Computed values

Compound, Space group, Method, Result
Al2Cu4ZrSr, P-6m2, r²SCAN, plasma frequency 3.56 eV; RMS Fermi velocity 4.83 ×10⁵ m/s; product of resistivity and mean free path 20.7 ×10⁻¹⁶ Ω m²; smallest principal plasma frequency 1.81 eV; largest principal value of ωp 4.16 eV; figure of merit ρλ along the optimal transport axis 15.6 ×10⁻¹⁶ Ω m²
Nb8Ge, Fmmm, r²SCAN, plasma frequency 3.49 eV; RMS Fermi velocity 3.23 ×10⁵ m/s; product of resistivity and mean free path 14.0 ×10⁻¹⁶ Ω m²; smallest principal plasma frequency 2.82 eV; largest principal value of ωp 3.88 eV; figure of merit ρλ along the optimal transport axis 11.6 ×10⁻¹⁶ Ω m²
Ga4Ni2Y3, C2/m, r²SCAN, plasma frequency 2.92 eV; RMS Fermi velocity 3.74 ×10⁵ m/s; product of resistivity and mean free path 23.5 ×10⁻¹⁶ Ω m²; smallest principal plasma frequency 2.44 eV; largest principal value of ωp 3.45 eV; figure of merit ρλ along the optimal transport axis 18.3 ×10⁻¹⁶ Ω m²
MnNi2Ir6, P-1, r²SCAN, plasma frequency 3.22 eV; RMS Fermi velocity 2.49 ×10⁵ m/s; product of resistivity and mean free path 12.8 ×10⁻¹⁶ Ω m²; smallest principal plasma frequency 2.39 eV; largest principal value of ωp 3.94 eV; figure of merit ρλ along the optimal transport axis 9.02 ×10⁻¹⁶ Ω m²
Y8ZnAl2, C2/m, r²SCAN, plasma frequency 1.61 eV; RMS Fermi velocity 1.92 ×10⁵ m/s; product of resistivity and mean free path 41.3 ×10⁻¹⁶ Ω m²; smallest principal plasma frequency 1.42 eV; largest principal value of ωp 1.70 eV; figure of merit ρλ along the optimal transport axis 36.0 ×10⁻¹⁶ Ω m²
Ni4DyP2, P42/mnm, r²SCAN, plasma frequency 2.73 eV; RMS Fermi velocity 2.26 ×10⁵ m/s; product of resistivity and mean free path 16.6 ×10⁻¹⁶ Ω m²; smallest principal plasma frequency 2.52 eV; largest principal value of ωp 3.10 eV; figure of merit ρλ along the optimal transport axis 13.1 ×10⁻¹⁶ Ω m²
InCu8Sc3, P3m1, r²SCAN, plasma frequency 3.05 eV; RMS Fermi velocity 3.12 ×10⁵ m/s; product of resistivity and mean free path 17.3 ×10⁻¹⁶ Ω m²; smallest principal plasma frequency 2.77 eV; largest principal value of ωp 3.19 eV; figure of merit ρλ along the optimal transport axis 15.8 ×10⁻¹⁶ Ω m²
Al4Au4La3, Immm, r²SCAN, plasma frequency 4.02 eV; RMS Fermi velocity 4.75 ×10⁵ m/s; product of resistivity and mean free path 15.0 ×10⁻¹⁶ Ω m²; smallest principal plasma frequency 3.06 eV; largest principal value of ωp 4.46 eV; figure of merit ρλ along the optimal transport axis 11.8 ×10⁻¹⁶ Ω m²
ScPtB4, Pbam, r²SCAN, plasma frequency 2.91 eV; RMS Fermi velocity 3.27 ×10⁵ m/s; product of resistivity and mean free path 22.0 ×10⁻¹⁶ Ω m²; smallest principal plasma frequency 2.80 eV; largest principal value of ωp 3.02 eV; figure of merit ρλ along the optimal transport axis 21.2 ×10⁻¹⁶ Ω m²
CaIr2B2, Fddd, r²SCAN, plasma frequency 2.44 eV; RMS Fermi velocity 4.86 ×10⁵ m/s; product of resistivity and mean free path 41.8 ×10⁻¹⁶ Ω m²; smallest principal plasma frequency 1.96 eV; largest principal value of ωp 3.01 eV; figure of merit ρλ along the optimal transport axis 27.8 ×10⁻¹⁶ Ω m²
Zn2PtBaP, I4mm, r²SCAN, plasma frequency 4.72 eV; RMS Fermi velocity 7.50 ×10⁵ m/s; product of resistivity and mean free path 16.8 ×10⁻¹⁶ Ω m²; smallest principal plasma frequency 4.52 eV; largest principal value of ωp 5.11 eV; figure of merit ρλ along the optimal transport axis 15.0 ×10⁻¹⁶ Ω m²
SnSc2C MAX phase, -, r²SCAN, plasma frequency 4.67 eV; RMS Fermi velocity 5.67 ×10⁵ m/s; product of resistivity and mean free path 18.5 ×10⁻¹⁶ Ω m²; smallest principal plasma frequency 1.43 eV; largest principal value of ωp 5.63 eV; figure of merit ρλ along the optimal transport axis 13.0 ×10⁻¹⁶ Ω m²
Al4MnCr, P4/mmm, r²SCAN, plasma frequency 4.09 eV; RMS Fermi velocity 5.41 ×10⁵ m/s; product of resistivity and mean free path 17.2 ×10⁻¹⁶ Ω m²; smallest principal plasma frequency 1.72 eV; largest principal value of ωp 4.86 eV; figure of merit ρλ along the optimal transport axis 12.1 ×10⁻¹⁶ Ω m²
In2Pt, Fm-3m, r²SCAN, plasma frequency 8.03 eV; RMS Fermi velocity 12.1 ×10⁵ m/s; product of resistivity and mean free path 9.48 ×10⁻¹⁶ Ω m²
Fe3Mg4Yb4H22, P-43m, r²SCAN, plasma frequency 0.47 eV; RMS Fermi velocity 0.93 ×10⁵ m/s; product of resistivity and mean free path 355 ×10⁻¹⁶ Ω m²
InSc3CN, P-3m1, r²SCAN, plasma frequency 3.39 eV; RMS Fermi velocity 3.92 ×10⁵ m/s; product of resistivity and mean free path 20.5 ×10⁻¹⁶ Ω m²; smallest principal plasma frequency 0.49 eV; largest principal value of ωp 4.13 eV; figure of merit ρλ along the optimal transport axis 13.9 ×10⁻¹⁶ Ω m²
Sc6CoGa5, Cmmm, r²SCAN, plasma frequency 2.67 eV; RMS Fermi velocity 3.26 ×10⁵ m/s; product of resistivity and mean free path 25.3 ×10⁻¹⁶ Ω m²; smallest principal plasma frequency 2.47 eV; largest principal value of ωp 2.80 eV; figure of merit ρλ along the optimal transport axis 23.7 ×10⁻¹⁶ Ω m²
SrScIn, P63/mmc, r²SCAN, plasma frequency 1.44 eV; RMS Fermi velocity 4.13 ×10⁵ m/s; product of resistivity and mean free path 101 ×10⁻¹⁶ Ω m²; smallest principal plasma frequency 1.41 eV; largest principal value of ωp 1.45 eV; figure of merit ρλ along the optimal transport axis 92.1 ×10⁻¹⁶ Ω m²
Mo6VTa5, Immm, r²SCAN, plasma frequency 7.41 eV; RMS Fermi velocity 7.76 ×10⁵ m/s; product of resistivity and mean free path 7.36 ×10⁻¹⁶ Ω m²; smallest principal plasma frequency 6.86 eV; largest principal value of ωp 7.82 eV; figure of merit ρλ along the optimal transport axis 6.65 ×10⁻¹⁶ Ω m²
YPd8In2, C2/m, r²SCAN, plasma frequency 3.99 eV; RMS Fermi velocity 4.99 ×10⁵ m/s; product of resistivity and mean free path 16.9 ×10⁻¹⁶ Ω m²; smallest principal plasma frequency 3.65 eV; largest principal value of ωp 4.22 eV; figure of merit ρλ along the optimal transport axis 15.3 ×10⁻¹⁶ Ω m²
Zn2AuCa, Cmcm, r²SCAN, plasma frequency 4.33 eV; RMS Fermi velocity 5.52 ×10⁵ m/s; product of resistivity and mean free path 15.8 ×10⁻¹⁶ Ω m²; smallest principal plasma frequency 2.97 eV; largest principal value of ωp 5.15 eV; figure of merit ρλ along the optimal transport axis 11.2 ×10⁻¹⁶ Ω m²
ZnNi2Hf, Fm-3m, r²SCAN, plasma frequency 5.24 eV; RMS Fermi velocity 4.98 ×10⁵ m/s; product of resistivity and mean free path 9.19 ×10⁻¹⁶ Ω m²
GaZn3V12, Pmmm, r²SCAN, plasma frequency 1.94 eV; RMS Fermi velocity 1.35 ×10⁵ m/s; product of resistivity and mean free path 20.3 ×10⁻¹⁶ Ω m²; smallest principal plasma frequency 1.50 eV; largest principal value of ωp 2.38 eV; figure of merit ρλ along the optimal transport axis 15.8 ×10⁻¹⁶ Ω m²
CoCr3P4, Pm, r²SCAN, plasma frequency 1.74 eV; RMS Fermi velocity 1.83 ×10⁵ m/s; product of resistivity and mean free path 33.2 ×10⁻¹⁶ Ω m²; smallest principal plasma frequency 1.59 eV; largest principal value of ωp 1.88 eV; figure of merit ρλ along the optimal transport axis 28.9 ×10⁻¹⁶ Ω m²